DFT results

formula  space group  case  theory  remark  result
dicalcium cuprate (Ca2CuO3)  Immm  Y replacing Ca (Y_Ca), 25% Y-doped  MS0  -  D(E) averaged from about 0.4 eV below to about 0.4 eV above EF 0.234 states/eV per atom
CO5Sc5  C2/m  -  TM  -  D(E) averaged from about 0.4 eV below to about 0.4 eV above EF 0.182 states/eV per atom
GaSbZr4  P4/mcc  Al replacing Ga (Al_Ga), site fraction 1/4  r²SCAN+SOC  -  D(E) averaged from about 0.4 eV below to about 0.4 eV above EF 0.639 states/eV per atom
GaIrO4  I41md  -  r2SCAN  -  D(E) averaged from about 0.4 eV below to about 0.4 eV above EF 0.353 states/eV per atom
A15 Nb3Si  Pm-3n  V substituting for Nb, 1 in 24  r2SCAN  -  D(E) averaged from about 0.4 eV below to about 0.4 eV above EF 1.030 states/eV per atom
Al3FeNi4  Cmmm  -  PBEsol  not the ground state  D(E) averaged from about 0.4 eV below to about 0.4 eV above EF 0.746 states/eV per atom; spin polarization near the Fermi level -36.55 %; largest on-site spin moment 2.561 Bohr magnetons; E_MAE (easy axis > 0) -0.042 meV atom⁻¹; Ku -0.578 MJ/m³; atomic orbital magnetic moment (most magnetic element) 0.058 Bohr magnetons
Ag4As3Ba2Bi  P-4m2  neutral Kr in an interstitial position (Kr_i), 30-atom host supercell  PBEsol  -  D(E) averaged from about 0.4 eV below to about 0.4 eV above EF 0.268 states/eV per atom
Ga12TiY3  P4/mmm  -  HISS  -  D(E) averaged from about 0.4 eV below to about 0.4 eV above EF 0.342 states/eV per atom
Ag2Au6Ga2Sb  Cm  -  PBEsol  -  D(E) averaged from about 0.4 eV below to about 0.4 eV above EF 0.308 states/eV per atom
NbSc2Si2  P4/mbm  Zr replacing Nb (Zr_Nb), site fraction 1/6  PBEsol  -  D(E) averaged from about 0.4 eV below to about 0.4 eV above EF 0.804 states/eV per atom
GaGe2MgSr  I-4m2  neutral Mg-on-Ga antisite (Mg_Ga), 25-atom host supercell  r²SCAN+rVV10  -  D(E) averaged from about 0.4 eV below to about 0.4 eV above EF 0.337 states/eV per atom
MoNbSn4  I4/mcm  -  LDA+SOC  -  D(E) averaged from about 0.4 eV below to about 0.4 eV above EF 0.610 states/eV per atom
SnTiZr  P31m  neutral Ti-on-Zr antisite (Ti_Zr), 27-atom host supercell  PBEsol  -  D(E) averaged from about 0.4 eV below to about 0.4 eV above EF 0.798 states/eV per atom
Pd3B  Pnma  Ni substituting for Pd (14-fold site), 1 in 24  PBEsol  -  D(E) averaged from about 0.4 eV below to about 0.4 eV above EF 0.416 states/eV per atom
Ta3WTi2C6  P-1  -  HSE03+SOC  -  D(E) averaged from about 0.4 eV below to about 0.4 eV above EF 0.291 states/eV per atom
AgAl2V  P4/mmm  -  r²SCAN+D3(BJ)-ATM  -  D(E) averaged from about 0.4 eV below to about 0.4 eV above EF 0.404 states/eV per atom
MoSe2Te2Ti  P3m1  Bi replacing Se (Bi_Se) (next to 3 Ti), site fraction 1/8  r²SCAN+rVV10  -  D(E) averaged from about 0.4 eV below to about 0.4 eV above EF 0.385 states/eV per atom
AgCl6InRb  C2  -  r2SCAN  doubtful: the average over energy may be far from the value at the Fermi level itself, and can even change the other way  D(E) averaged from about 0.4 eV below to about 0.4 eV above EF 0.331 states/eV per atom
rock-salt cerium monoxide  -  -  r²SCAN+D3(BJ)+SOC  -  D(E) averaged from about 0.4 eV below to about 0.4 eV above EF 1.833 states/eV per atom
FeMnAl2  P4/mmm  Zn substituting for Fe, 1 in 8  r2SCAN  doubtful  D(E) averaged from about 0.4 eV below to about 0.4 eV above EF 0.504 states/eV per atom; spin polarization near the Fermi level -38.30 %; total spin moment ms of the cell 27.54 Bohr magnetons; largest on-site spin moment 3.566 Bohr magnetons
Ti3VC2N2  P4/mmm  Sn substituting for V, 1 in 4  optB88-vdW  -  D(E) averaged from about 0.4 eV below to about 0.4 eV above EF 0.419 states/eV per atom
Ga2Ni3Y  P6/mmm  Sc replacing Y (Sc_Y) (6-fold site), site fraction 1/6  PBEsol  -  D(E) averaged from about 0.4 eV below to about 0.4 eV above EF 0.556 states/eV per atom
Mg5Zn  Pmmm  Al replacing Zn (Al_Zn), site fraction 1/12  PBEsol  -  D(E) averaged from about 0.4 eV below to about 0.4 eV above EF 0.391 states/eV per atom
C3W2Zr2  R-3m  Hf replacing W (Hf_W), site fraction 1/8  HSE06  -  D(E) averaged from about 0.4 eV below to about 0.4 eV above EF 0.251 states/eV per atom
Ba2S4V  P21/m  Cr replacing vanadium (Cr_V), site fraction 1/4  HSE12  -  D(E) averaged from about 0.4 eV below to about 0.4 eV above EF 0.000 states/eV per atom; total spin moment ms of the cell 5 Bohr magnetons; largest on-site spin moment 2.072 Bohr magnetons
GeNiSn2Sr  I4mm  neutral Sr-site vacancy (V_Sr), 25-atom host supercell  LDA  -  D(E) averaged from about 0.4 eV below to about 0.4 eV above EF 0.400 states/eV per atom
Ca2RuRh3Si4  P-4m2  -  r2SCAN  -  D(E) averaged from about 0.4 eV below to about 0.4 eV above EF 0.360 states/eV per atom
InSb-IV  Cmcm  Pb substituting for In (site 1 of 2), 1 in 12  r2SCAN  doubtful  D(E) averaged from about 0.4 eV below to about 0.4 eV above EF 0.313 states/eV per atom
perovskite EuH3Li  -  Na replacing Li (Na_Li), site fraction 1/7  PBEsol  -  D(E) averaged from about 0.4 eV below to about 0.4 eV above EF 1.110 states/eV per atom; spin polarization near the Fermi level 99.47 %; total spin moment ms of the cell 49 Bohr magnetons; largest on-site spin moment 6.766 Bohr magnetons
AlMg3Pt2Y3  P31m  Hf replacing Y (Hf_Y), site fraction 1/9  HISS  -  D(E) averaged from about 0.4 eV below to about 0.4 eV above EF 0.523 states/eV per atom
LaSe5Y4  R-3m  neutral Se-site vacancy (V_Se) (site 3 of 3), 30-atom host supercell  r²SCAN+SOC  -  D(E) averaged from about 0.4 eV below to about 0.4 eV above EF 0.515 states/eV per atom
1T-hafnium(IV) telluride  P-3m1  -  HSE06+D3(BJ)  -  D(E) averaged from about 0.4 eV below to about 0.4 eV above EF 0.136 states/eV per atom